DFT-PBEsol predicts that Nb3Ru6Co2Ni (Pmm2) (remark: doubtful: it includes the strain energy of another functional's geometry) has a formation energy of -0.15 eV per atom.

PBE+U gives W2NiLi2O8 (No. 2) a formation energy of -2.17 eV per atom.